Simulation summary

formula & symmetry & method & remark & ΔE$_{f}$ [eV atom⁻¹] & experiment \\
\hline
Li$_{4}$Au$_{2}$SnPb & R3m & PET-OMAD-S (machine-learned potential) & - & -0.5 & - \\
Sn$_{4}$S$_{7}$Te & P3m1 & PBE+D3(BJ) & - & -0.4 & - \\
GaNbTe$_{4}$ & P2/m & PBE+D3(BJ) & - & -0.2 & - \\
CoAl2 & Cmcm & MACE-MPA-0 (machine-learned potential) & doubtful: it relaxed to a cell whose proportions differ from the given one's by over 8% & -0.4 & - \\
Ta$_{2}$In$_{3}$ & P4/m & r²SCAN & - & 0.2 & - \\
VTiTe4 & P2/m & vdW-DF-cx & doubtful: it includes the strain energy of another functional's geometry & -0.5 & - \\
Rb$_{2}$WCl$_{6}$ & Fm$\bar{3}$m & SevenNet-l3i5 (machine-learned potential) & - & -1.4 & formation enthalpy = -1429 kJ/mol (single crystal, 298 K) \\
CaMnSSe & R3m & AM05 & not the ground state & -1.2 & - \\
YAl$_{4}$N$_{5}$ & C2/m & r²SCAN+D3(BJ) & - & -1.4 & - \\
RuOS & Cmmm & vdW-DF-C09 & - & -0.9 & - \\
IrCu$_{2}$Al$_{3}$ & P4/mmm & PET-OMat-S (machine-learned potential) & - & -0.4 & - \\
In$_{3}$Al$_{3}$N$_{2}$Sb$_{4}$ & P3m1 & GGA-PBEsol & - & 0.1 & - \\
Al$_{2}$AsSb & P$\bar{4}$m2 & SevenNet-0+D3(BJ) (machine-learned potential) & - & -0.3 & - \\
NaLi$_{3}$Ni$_{4}$O$_{8}$ & C2/m & PBE+U & - & -1.5 & - \\
ZrHfSi$_{2}$ & Pmmn & GGA-PBE & - & -0.5 & - \\
Cs$_{4}$V$_{2}$S$_{5}$ & Cm & r²SCAN & doubtful: it includes the strain energy of another functional's geometry & -1.2 & - \\